crystal  space group  method  remark  result
Ge2ScSbSe5  R3m  r²SCAN+rVV10  -  bulk modulus B0 32 GPa
NbVC  R3m  PET-OMAD-S (machine-learned potential)  doubtful: the cell is unstable against strain in DFT  single-crystal elastic constant C11 324.8 GPa; single-crystal elastic constant C12 140.0 GPa; single-crystal elastic constant C13 138.0 GPa; single-crystal elastic constant C33 268.6 GPa; single-crystal elastic constant C44 -10.69 GPa
anduoite (ruthenium diarsenide)  -  PBE0  -  theoretical minimum direct band gap 2.169 eV
Pt2Zr3HfN2  P3m1  MACE-MPA-0 (machine-learned potential)  -  bulk modulus B0 158 GPa